When Ti(CH3CH(CH3)O)3(NH2) adsorbed on N/Ti-terminated TiN(100) is calculated with rev-vdW-DF2, the C–O bond length in the adsorbate is 1.42 angstrom and the Ti–N bond length in the adsorbate is 2.08 angstrom.